Simulation summary

Q: What does DFT (r2SCAN) give for Ti5NbMn4 (P4/mmm)?
A: The partial DOS of Ti 3d states at EF per eV and Ti atom is 0.59, the partial DOS of Nb 4d states at EF per eV and Nb atom is 0.97 and the partial DOS of Mn 3d states at EF per eV and Mn atom is 0.86.

Task: estimate the DFT (r2SCAN) result for MgIr4Zn8 (I4/mmm).
Answer: partial DOS of Ir 5d states at EF per eV and Ir atom 0.45 and partial DOS of Zn 3d states at EF per eV and Zn atom 0.014

Task: estimate the DFT (r2SCAN) result for Ti2Ni2IrCuAl2 (P-4m2).
Answer: partial DOS of Ti 3d states at EF per eV and Ti atom 0.80, partial DOS of Ni 3d states at EF per eV and Ni atom 0.78, partial DOS of Ir 5d states at EF per eV and Ir atom 0.59, partial DOS of Cu 3d states at EF per eV and Cu atom 0.10 and partial DOS of Al 3p states at EF per eV and Al atom 0.24

Q: What does DFT (r2SCAN) give for BaPt2Ga3 (Cmcm)?
A: The partial DOS of Ba 5d states at EF per eV and Ba atom is 0.41, the partial DOS of Pt 5d states at EF per eV and Pt atom is 0.29, the partial DOS of Ga 4s states at EF per eV and Ga atom is 0.029 and the partial DOS of Ga 4p states at EF per eV and Ga atom is 0.33.